First-principles data

1. trigonal GeBiSb3Te7 in P3m1, -2.4% (0001) biaxial strain: HSE06@PBE calculated direct gap Eg,dir 0.479 eV